Calculated properties

* 4H-silicon carbide, Sc_Si-Be_Si associate, 4H host, spin-1/2 pair with charge 0 on two quasi-cubic silicon sites, roughly C1 symmetry: PBEsol on HSE06 geometries net spin on all the Be atoms 0.10 electrons, net spin on all the C atoms 0.70 electrons, net spin on all the Sc atoms 0.03 electrons, net spin on all the Si atoms 0.17 electrons
* monoclinic gallia, Be_Ga-Be_Ga associate, spin-1/2 complex with charge -1 and roughly Cs symmetry, on one Ga site with 4 bonds to O averaging 1.84 Å and another with 4 averaging 1.84 Å: HSE net spin on all the Be atoms -0.02 electrons, net spin on all the Ga atoms -0.01 electrons, net spin on all the O atoms 1.03 electrons
* hexagonal gallium(III) nitride, Be_i-Mn_Ga associate, net charge +2, S = 2 spin state, roughly Cs-symmetric: r2SCAN on HSE06 geometries net spin on all the Be atoms 0.01 electrons, net spin on all the Ga atoms 0.11 electrons, net spin on all the Mn atoms 3.78 electrons, net spin on all the N atoms 0.10 electrons